Simulation summary

| crystal | system | method | remark | result |
|---|---|---|---|---|
| reaction Si3H8* → SiH3SiHSiH3* + H* on Si-terminated IrSi(011) (axes b < a < c) precovered with 2.5 CH2CHCH2 per nm² | surface cell area 1.57 nm² | harmonic transition-state theory on r²SCAN+rVV10//rev-vdW-DF2 | the same calculation in rev-vdW-DF2 missed its lab check on clean surfaces' barriers; it may split as it lands; the layer rearranges into a higher form than its reference, and a lower one may exist | log10 of the forward rate constant in s⁻¹ (200 °C) 4.1; log10 of the forward rate constant in s⁻¹ (300 °C) 5.4; log10 of the forward rate constant in s⁻¹ (400 °C) 6.4 |
| dissociation of adsorbed HCOOH into adsorbed CHOH and O on C6H6-precovered Mo(321) (1.2 C6H6 per nm²) | surface cell area 1.67 nm² | harmonic transition-state theory on optB88-vdW//rev-vdW-DF2 | the same calculation in rev-vdW-DF2 missed its lab check on clean surfaces' barriers | log10 of the forward rate constant in s⁻¹ (200 °C) 8.0; log10 of the forward rate constant in s⁻¹ (300 °C) 8.9; log10 of the forward rate constant in s⁻¹ (400 °C) 9.4; log10 of the backward rate constant in s⁻¹ (300 °C, per site at unit coverages) -2.2 |
| elementary step HCOOH* → CHOH* + O* on O-covered Ru(0001) with 5.9 preadsorbed O atoms per nm² | surface cell area 1.02 nm² | harmonic transition-state theory on r²SCAN+rVV10//rev-vdW-DF2 | the same calculation in rev-vdW-DF2 missed its lab check on clean surfaces' barriers; the barrier may be too high, as the path starts above the reactants' lowest state | log10 of the forward rate constant in s⁻¹ (200 °C) -0.8; log10 of the forward rate constant in s⁻¹ (300 °C) 1.4; log10 of the forward rate constant in s⁻¹ (400 °C) 3.0; log10 of the backward rate constant in s⁻¹ (300 °C, per site at unit coverages) 4.1 |
| the reaction AlH3(N(CH3)3)* → AlH2(N(CH3)3)* + H* on Ir(111) precovered with 2.5 Me-amd per nm² | 1.61 nm² cell, Me-amd: N,N'-dimethylacetamidinate | harmonic transition-state theory on rev-vdW-DF2 | this method missed its lab check on clean surfaces' barriers; it may split as it lands; may be too fast, as any rise to the separated fragments isn't counted | log10 of the forward rate constant in s⁻¹ (200 °C) 10.6; log10 of the forward rate constant in s⁻¹ (300 °C) 11.1; log10 of the forward rate constant in s⁻¹ (400 °C) 11.5 |
| reaction Ni(iPr-amd)2* → Ni(CH3CH(CH3)NC(CH3)NC(CH3)CH3)(iPr-amd)* + H* on Al/Ni-terminated NiAl(110) precovered with 12.2 Al per nm² | 1.64 nm² cell, iPr-amd: N,N'-diisopropylacetamidinate | harmonic transition-state theory on optB88-vdW//rev-vdW-DF2 | the same calculation in rev-vdW-DF2 missed its lab check on clean surfaces' barriers; the surface itself rearranges; may be too fast, as any rise to the separated fragments isn't counted | log10 of the forward rate constant in s⁻¹ (200 °C) 5.5; log10 of the forward rate constant in s⁻¹ (300 °C) 6.8; log10 of the forward rate constant in s⁻¹ (400 °C) 7.8; log10 of the reaction probability per collision from the gas (300 °C) 0.0 |
| the reaction Cu(hfac)(vtms)* → Cu(vtms)* + hfac* on Al-terminated θ-CuAl2(001) precovered with 13.7 H per nm² | 1.83 nm² cell, hfac: hexafluoroacetylacetonate, vtms: vinyltrimethylsilane, SiC5H12 | harmonic transition-state theory on RPBE//rev-vdW-DF2 | the surface itself rearranges; the layer rearranges into a higher form than its reference, and a lower one may exist; it may split as it lands; may include a further rebuilding of the surface; may be too fast, as any rise to the separated fragments isn't counted | log10 of the forward rate constant in s⁻¹ (200 °C) 12.9; log10 of the forward rate constant in s⁻¹ (300 °C) 12.9; log10 of the forward rate constant in s⁻¹ (400 °C) 12.9 |
| BH3* → BH2* + H* on acac-precovered Rh(111) (1.9 acac/nm²) | 1.57 nm² cell, acac: acetylacetonate | harmonic transition-state theory on optB88-vdW//rev-vdW-DF2 | the same calculation in rev-vdW-DF2 missed its lab check on clean surfaces' barriers | log10 of the forward rate constant in s⁻¹ (200 °C) 12.7; log10 of the forward rate constant in s⁻¹ (300 °C) 12.9; log10 of the forward rate constant in s⁻¹ (400 °C) 13.0; log10 of the backward rate constant in s⁻¹ (300 °C, per site at unit coverages) 11.7 |
| the reaction SiCl3N(CH3)2* → SiCl2N(CH3)2* + Cl* on Ni/Si-terminated NiSi(010) (axes b < a < c) | - | harmonic transition-state theory on optB88-vdW//rev-vdW-DF2 | the same calculation in rev-vdW-DF2 missed its lab check on barriers | log10 of the forward rate constant in s⁻¹ (200 °C) 8.0; log10 of the forward rate constant in s⁻¹ (300 °C) 8.6; log10 of the forward rate constant in s⁻¹ (400 °C) 8.9; log10 of the backward rate constant in s⁻¹ (300 °C, per site at unit coverages) -1.7; log10 of the reaction probability per collision from the gas (300 °C) -2.2 |
| reaction Al(N(CH3)2)* + H* → Al* + HN(CH3)2* on Al/Cu-terminated η2-CuAl(001) (axes b < c < a) | - | harmonic transition-state theory on r²SCAN+rVV10//rev-vdW-DF2 | the same calculation in rev-vdW-DF2 missed its lab check on barriers; the saddle is only one stage's, and another may be higher; a lower path, on which other bonds change too, may exist; DFT didn't follow the whole path | log10 of the forward rate constant in s⁻¹ (200 °C, per site at unit coverages) -3.6; log10 of the forward rate constant in s⁻¹ (300 °C, per site at unit coverages) -0.5; log10 of the forward rate constant in s⁻¹ (400 °C, per site at unit coverages) 1.7; log10 of the backward rate constant in s⁻¹ (300 °C, per site at unit coverages) 2.9 |
| reaction Al(CH3)2Cl* → Al(CH3)Cl* + CH3* on Al-terminated RuAl(100) precovered with 2.5 (EtCp) per nm² | surface cell area 1.61 nm² | harmonic transition-state theory on optB88-vdW//rev-vdW-DF2 | the same calculation in rev-vdW-DF2 missed its lab check on clean surfaces' barriers; the barrier may be too high, as the path starts above the reactants' lowest state; the saddle has no imaginary mode on a rigid slab; the layer rearranges into a higher form than its reference, and a lower one may exist; the search may have missed a lower arrangement of the layer; may be too fast, as any rise to the separated fragments isn't counted | log10 of the forward rate constant in s⁻¹ (200 °C) 3.6; log10 of the forward rate constant in s⁻¹ (300 °C) 5.2; log10 of the forward rate constant in s⁻¹ (400 °C) 6.3; log10 of the reaction probability per collision from the gas (300 °C, if the layer doesn't block it) -7.3 |
| reaction Co(Me-amd)2* → Co(Me-amd)* + Me-amd* on Si-terminated CoSi2(111) precovered with 6.1 Co per nm² | 1.49 nm² cell, Me-amd: N,N'-dimethylacetamidinate | harmonic transition-state theory on optB88-vdW//rev-vdW-DF2 | the same calculation in rev-vdW-DF2 missed its lab check on clean surfaces' barriers; the barrier may be too high, as the path starts above the reactants' lowest state; DFT didn't follow the whole path; may be too fast, as any rise to the separated fragments isn't counted | log10 of the forward rate constant in s⁻¹ (200 °C) 5.1; log10 of the forward rate constant in s⁻¹ (300 °C) 6.7; log10 of the forward rate constant in s⁻¹ (400 °C) 7.7; log10 of the reaction probability per collision from the gas (300 °C) 0.0 |
| surface reaction Ti(N(CH3)2)4(a) → Ti(N(CH3)2)3(a) + N(CH3)2(a) on Si-terminated C54-TiSi2(111) with a preadsorbed H density of 13.2 nm⁻² | surface cell area 1.82 nm² | harmonic transition-state theory on r²SCAN+rVV10//rev-vdW-DF2 | the same calculation in rev-vdW-DF2 missed its lab check on clean surfaces' barriers; the surface itself rearranges; the layer rearranges into a lower form than its reference; the layer has a lower arrangement that the search missed; counts from the reactant's rearranged layer; the top may be too high, as its layer is in a higher form than the reactant's; the search may have missed a lower arrangement of the layer; may include a further rebuilding of the surface; may be too fast, as any rise to the separated fragments isn't counted | log10 of the forward rate constant in s⁻¹ (200 °C) -4.2; log10 of the forward rate constant in s⁻¹ (300 °C) -1.7; log10 of the forward rate constant in s⁻¹ (400 °C) 0.0 |
| H transfer from H2O2* to Me-amd* to form HMe-amd* and OOH* on Co(0001) | HMe-amd: N,N'-dimethylacetamidine, Me-amd: N,N'-dimethylacetamidinate | harmonic transition-state theory on RPBE//rev-vdW-DF2 | a reactant or product has no intact minimum | log10 of the forward rate constant in s⁻¹ (200 °C, per site at unit coverages) 7.8; log10 of the forward rate constant in s⁻¹ (300 °C, per site at unit coverages) 8.4; log10 of the forward rate constant in s⁻¹ (400 °C, per site at unit coverages) 8.9 |
| the reaction CoH(PF3)4* → Co(PF3)4* + H* on Co/Si-terminated CoSi(100) precovered with 10.2 H per nm² | 1.56 nm² cell | harmonic transition-state theory on RPBE//rev-vdW-DF2 | the barrier may be too high, as the path starts above the reactants' lowest state; no saddle, and the path may rise further; may be too fast, as any rise to the separated fragments isn't counted; the reactant is unbound in this method, so this means little | log10 of the forward rate constant in s⁻¹ (200 °C) 0.2; log10 of the forward rate constant in s⁻¹ (300 °C) 2.3; log10 of the forward rate constant in s⁻¹ (400 °C) 3.7 |
| reaction HfH(cyclo[CCHCHCHCH])(NH)Cl* → HfH(cyclo[CCHCHCHCH])Cl* + NH* on Hf/N-terminated HfN(100) | - | harmonic transition-state theory on optB88-vdW//rev-vdW-DF2 | the same calculation in rev-vdW-DF2 missed its lab check on barriers | log10 of the forward rate constant in s⁻¹ (200 °C) -4.8; log10 of the forward rate constant in s⁻¹ (300 °C) -1.7; log10 of the forward rate constant in s⁻¹ (400 °C) 0.6; log10 of the backward rate constant in s⁻¹ (300 °C, per site at unit coverages) 10.1 |